First-principles data

formula & case & method & remark & result \\
\hline
amorphous oxide with a metal composition of In:Ga:Zn = 2:1:2 & Ga atom (bonded to 4 O; 2.40 Å from the defect) at interstitial H (charge +1; as a hydroxyl; nearest metals Ga at 2.4 Å, Zn at 2.4 Å, Ga at 2.9 Å, Zn at 3.0 Å and In at 3.3 Å) & DFT (r2SCAN) & such values missed their lab check; a learned potential made the glass & ⁷¹Ga quadrupolar coupling constant C_Q -11.3 MHz; asymmetry parameter η of the electric field gradient tensor 0.20 \\
amorphous Ga-Zn mixed oxide with a molar Ga-to-Zn ratio of 5:1 & Ga atom (bonded to 4 O at 1.79 to 1.89 Å) (the lower in coupling of 2 such), pristine, quenched model 6 & r2SCAN with semicore states & such values missed their lab check; a learned potential made the glass & ⁷¹Ga quadrupolar coupling constant C_Q -23.6 MHz \\
a-Ga2O3 & Ga atom (bonded to 4 O; 3.97 Å from the defect) at an O vacancy (charge +2; the missing O was bonded to 2 Ga; nearest metals Ga at 2.5 Å, Ga at 2.9 Å, Ga at 3.2 Å, Ga at 3.4 Å and Ga at 3.6 Å) & LAK on r2SCAN geometries & such values missed their lab check; a learned potential made the glass; includes a lasting rearrangement of the glass & ⁷¹Ga quadrupolar coupling constant C_Q -12.0 MHz \\
amorphous In-Ga mixed oxide with a molar In-to-Ga ratio of 1:2 & Ga atom (bonded to 4 O; 3.89 Å from the defect) at an O vacancy (charge 0; the missing O was bonded to 1 In and 2 Ga; nearest metals Ga at 1.6 Å, In at 1.7 Å, Ga at 1.9 Å, Ga at 3.0 Å and Ga at 3.4 Å) & DFT (r2SCAN) & such values missed their lab check; a learned potential made the glass; the sign means little, as η is near 1 & ⁷¹Ga quadrupolar coupling constant C_Q -15.5 MHz; asymmetry parameter η of the electric field gradient tensor 0.96 \\
amorphous oxide with a metal composition of In:Ga:Zn = 2:3:1 & Ga atom (bonded to 4 O; 3.28 Å from the defect) at an O vacancy (charge 0; the missing O was bonded to 1 In and 2 Ga; nearest metals Ga at 1.5 Å, In at 1.9 Å, Ga at 2.4 Å, Ga at 3.3 Å and Ga at 3.7 Å) & HSE06 on r2SCAN geometries & such values missed their lab check; a learned potential made the glass & ⁷¹Ga quadrupolar coupling constant C_Q 31.0 MHz \\
amorphous oxide with a metal composition of In:Ga:Zn = 1:2:1 & Ga atom (neighbours O at 1.80, 1.85 and 1.86 Å; H at 1.58 Å; nearest metal Zn at 2.98 Å; 1.58 Å from the defect) at an O vacancy with one H 2.4 Å away (charge -1; as H on metal; the missing O was bonded to 3 Ga; the metals nearest to the vacant site are Ga at 1.4 Å, Zn at 2.0 Å, Ga at 2.3 Å, Zn at 3.0 Å and Ga at 3.2 Å) & DFT (r2SCAN) & such values missed their lab check; a learned potential made the glass; metals trap two of the electrons, and in HSE06 such forms are almost never as stable as charge +1 & ⁷¹Ga quadrupolar coupling constant C_Q 9.6 MHz; asymmetry parameter η of the electric field gradient tensor 0.74 \\
amorphous Ga-Zn mixed oxide with a molar Ga-to-Zn ratio of 2:1 & Ga atom (bonded to 4 O; 3.62 Å from the defect) at an O vacancy holding one H (charge +1; as H on metal; the missing O was bonded to 2 Ga and 1 Zn; nearest metals Ga at 1.6 Å, Zn at 2.4 Å, Ga at 2.4 Å, Ga at 3.1 Å and Ga at 3.1 Å) & DFT (r2SCAN) & such values missed their lab check; a learned potential made the glass & ⁷¹Ga quadrupolar coupling constant C_Q -17.7 MHz; asymmetry parameter η of the electric field gradient tensor 0.41 \\
amorphous In-Ga-Zn oxide (In:Ga:Zn = 2:1:3) & Ga atom (bonded to 5 O; to 4 O without the defect; 2.48 Å from the defect) at interstitial H (charge -1; as a hydroxyl; nearest metals Zn at 2.4 Å, Ga at 2.5 Å, Ga at 2.5 Å, Ga at 2.6 Å and Zn at 3.3 Å) & LAK on r2SCAN geometries & such values missed their lab check; a learned potential made the glass; metals trap two of the electrons, and in HSE06 such forms are almost never as stable as charge +1; includes a lasting rearrangement of the glass & ⁷¹Ga quadrupolar coupling constant C_Q -15.5 MHz \\
amorphous In-Ga-Zn oxide (In:Ga:Zn = 1:4:1) & Ga atom (bonded to 4 O; 3.53 Å from the defect) at interstitial H (charge +1; as a hydroxyl; nearest metals Ga at 2.4 Å, In at 2.8 Å, Ga at 2.8 Å, Ga at 3.0 Å and In at 3.1 Å) & LAK on r2SCAN geometries & such values missed their lab check; a learned potential made the glass & ⁷¹Ga quadrupolar coupling constant C_Q 15.9 MHz \\
amorphous In-Ga-Zn oxide (In:Ga:Zn = 1:3:2) & Ga atom (with a share of the trapped electrons; neighbours O at 1.90, 1.91 and 1.96 Å; nearest metal Zn at 2.43 Å; 1.75 Å from the defect) at an O vacancy with one H 3.9 Å away (charge -1; as H on metal; the missing O was bonded to 2 Ga and 1 Zn; the metals nearest to the vacant site are Zn at 1.2 Å, Ga at 1.8 Å, Ga at 2.2 Å, Zn at 3.1 Å and Zn at 3.6 Å) & HSE06 on r2SCAN geometries & such values missed their lab check; a learned potential made the glass; metals trap two of the electrons, and in HSE06 such forms are almost never as stable as charge +1; includes a lasting rearrangement of the glass & ⁷¹Ga quadrupolar coupling constant C_Q -31.2 MHz; asymmetry parameter η of the electric field gradient tensor 0.45 \\
amorphous In-Ga mixed oxide with a molar In-to-Ga ratio of 1:5 & Ga atom (bonded to 4 O; 2.66 Å from the defect) at interstitial H (charge +1; as a hydroxyl; nearest metals Ga at 2.4 Å, Ga at 2.5 Å, In at 2.5 Å, Ga at 2.7 Å and Ga at 3.3 Å) & HSE06 on r2SCAN geometries & such values missed their lab check; a learned potential made the glass & ⁷¹Ga quadrupolar coupling constant C_Q -19.7 MHz \\
amorphous Ga-Zn mixed oxide with a molar Ga-to-Zn ratio of 1:2 & Ga atom (bonded to 4 O at 1.81 to 1.89 Å), pristine, quenched model 3 & LAK on r2SCAN geometries & such values missed their lab check; a learned potential made the glass & ⁷¹Ga quadrupolar coupling constant C_Q -18.7 MHz \\
amorphous oxide with a metal composition of In:Ga:Zn = 3:2:1 & Ga atom (bonded to 4 O; 3.80 Å from the defect) at an O vacancy holding two H (charge +2; as one H on metal and a hydroxyl; the missing O was bonded to 1 In, 1 Ga and 1 Zn; nearest metals Zn at 1.9 Å, Ga at 1.9 Å, In at 2.3 Å, Ga at 3.3 Å and In at 3.7 Å) & DFT (r2SCAN) & such values missed their lab check; a learned potential made the glass & ⁷¹Ga quadrupolar coupling constant C_Q -18.7 MHz; asymmetry parameter η of the electric field gradient tensor 0.14 \\
amorphous oxide with a metal composition of In:Ga:Zn = 1:1:2 & Ga atom (bonded to 4 O; 2.84 Å from the defect) at interstitial H (charge -1; as a hydroxyl; nearest metals Zn at 2.5 Å, Zn at 2.5 Å, Zn at 2.7 Å, Ga at 2.8 Å and In at 3.1 Å) & DFT (r2SCAN) & such values missed their lab check; a learned potential made the glass; it may ionize in a larger cell; metals trap two of the electrons, and in HSE06 such forms are almost never as stable as charge +1; includes a lasting rearrangement of the glass & ⁷¹Ga quadrupolar coupling constant C_Q -21.7 MHz; asymmetry parameter η of the electric field gradient tensor 0.10 \\
amorphous In-Ga mixed oxide with a molar In-to-Ga ratio of 2:1 & Ga atom (bonded to 4 O at 1.82 to 1.93 Å), pristine, quenched model 4 & LAK on r2SCAN geometries & such values missed their lab check; a learned potential made the glass & ⁷¹Ga quadrupolar coupling constant C_Q -18.1 MHz \\
amorphous Ga-Zn mixed oxide with a molar Ga-to-Zn ratio of 1:5 & Ga atom (with a share of the trapped electrons; neighbours O at 1.88, 1.89 and 1.97 Å; nearest metal Zn at 2.38 Å; 4.63 Å from the defect) at an O vacancy holding one H (charge -1; as H on metal; the missing O was bonded to 1 Ga and 3 Zn; nearest metals Ga at 1.7 Å, Zn at 1.8 Å, Zn at 2.3 Å, Zn at 2.6 Å and Zn at 3.1 Å) & DFT (r2SCAN) & such values missed their lab check; a learned potential made the glass; it may ionize in a larger cell; metals trap two of the electrons, and in HSE06 such forms are almost never as stable as charge +1 & ⁷¹Ga quadrupolar coupling constant C_Q -24.6 MHz; asymmetry parameter η of the electric field gradient tensor 0.88 \\
amorphous In-Ga oxide (In:Ga = 1:1) & Ga atom (bonded to 5 O at 1.85 to 2.06 Å), defect-free, quenched sample 8 & LAK on r2SCAN geometries & such values missed their lab check; a learned potential made the glass & ⁷¹Ga quadrupolar coupling constant C_Q 10.2 MHz \\
amorphous oxide with a metal composition of In:Ga:Zn = 1:3:6 & Ga atom (bonded to 4 O; to 5 O without the defect; 2.27 Å from the defect) at an O vacancy (charge +2; the missing O was bonded to 1 Ga and 3 Zn; nearest metals Zn at 2.2 Å, Ga at 2.3 Å, Zn at 2.5 Å, Zn at 2.6 Å and Ga at 3.1 Å) & LAK on r2SCAN geometries & such values missed their lab check; a learned potential made the glass; includes a lasting rearrangement of the glass & ⁷¹Ga quadrupolar coupling constant C_Q 17.1 MHz \\
amorphous Ga-Zn oxide (Ga:Zn = 1:1) & Ga atom (bonded to 4 O; 2.62 Å from the defect) at interstitial H (charge -1; as a hydroxyl; nearest metals Zn at 2.5 Å, Ga at 2.6 Å, Ga at 2.6 Å, Zn at 2.7 Å and Zn at 2.9 Å) & HSE06 on r2SCAN geometries & such values missed their lab check; a learned potential made the glass; metals trap two of the electrons & ⁷¹Ga quadrupolar coupling constant C_Q -17.6 MHz \\
amorphous oxide with a metal composition of In:Ga:Zn = 4:1:1 & Ga atom (bonded to 5 O at 1.84 to 2.03 Å), pristine, quenched model 6 & LAK on r2SCAN geometries & such values missed their lab check; a learned potential made the glass & ⁷¹Ga quadrupolar coupling constant C_Q -21.1 MHz \\
low-density non-crystalline InGaZnO4 (mass density 5.24 g/cm³) & Ga atom (bonded to 4 O; 3.50 Å from the defect) at an O vacancy with one H 3.9 Å away (charge -1; as H on metal; the missing O was bonded to 2 In and 1 Ga; the metals nearest to the vacant site are In at 1.6 Å, In at 2.0 Å, In at 2.9 Å, In at 3.5 Å and Ga at 3.5 Å) & LAK on r2SCAN geometries & such values missed their lab check; a learned potential made the glass; metals trap two of the electrons, and in HSE06 such forms are almost never as stable as charge +1 & ⁷¹Ga quadrupolar coupling constant C_Q -16.2 MHz \\
amorphous oxide with a metal composition of In:Ga:Zn = 5:1:3 & Ga atom (bonded to 4 O; 3.62 Å from the defect) at an O vacancy (charge +2; the missing O was bonded to 2 In and 2 Zn; nearest metals In at 2.3 Å, In at 2.5 Å, Zn at 2.5 Å, Zn at 2.7 Å and Zn at 2.8 Å) & LAK on r2SCAN geometries & such values missed their lab check; a learned potential made the glass; includes a lasting rearrangement of the glass; the sign means little, as η is near 1 & ⁷¹Ga quadrupolar coupling constant C_Q 20.5 MHz \\